Simulation summary

formula & space group & lab value & functional & remark & ΔEf [eV/atom] \\
\hline
monoclinic Rb2Ag2ThO4 & C2/m, no. 12 & - & SevenNet-l3i5 (machine-learned potential) & - & -1.72 \\
ScRhNi2 & P4/mmm & - & PBEsol & - & -0.47 \\
orthorhombic NaAgTe & Cmme, no. 67 & - & LDA & - & -0.31 \\
trigonal In4N3P & P3m1, no. 156 & - & PBEsol & - & 0.07 \\
monoclinic MgSiSb2 & Cm, no. 8 & - & HSE06 & doubtful: it includes the strain energy of another functional's geometry & -0.07 \\
rhombohedral K2CaPbBr6 & R3, no. 146 & - & LDA & doubtful: it includes the strain energy of another functional's geometry & -1.81 \\
monoclinic Mo3S2Se3Te & Cm, no. 8 & - & optB88-vdW & doubtful: it includes the strain energy of another functional's geometry & -0.71 \\
Ru2GaAl & P4/mmm & - & r2SCAN & - & -0.53 \\
rhombohedral Cd2Zn5Se7 & R3m, no. 160 & - & r²SCAN+D3(BJ)-ATM & doubtful: it includes the strain energy of another functional's geometry & -0.78 \\
trigonal Zr3Hf2AlC2 & P3m1, no. 156 & - & OFR2 & doubtful: it includes the strain energy of another functional's geometry & -0.66 \\
tetragonal TaRu2Cu & I-4m2, no. 119 & - & HSE06 & - & -0.07 \\
orthorhombic ordered Hf0.25Zr0.25Ti0.5N & Pmm2, no. 25 & - & HSE06 & doubtful: it includes the strain energy of another functional's geometry & -1.70 \\
rhombohedral MgLa2HfO6 & R-3, no. 148 & - & r2SCAN & - & -3.71 \\
tetragonal SrMoO4 & - & formation enthalpy -371.3 kcal/mol, or -2.684 eV/atom (298 K) & RPA@r²SCAN & - & -2.65 \\
cubic Ti3Sb & Pm-3m, no. 221 & - & HSE06 & doubtful: it includes the strain energy of another functional's geometry & -0.40 \\
cubic V3Ru & Pm-3n, no. 223 & - & r2SCAN & - & -0.30 \\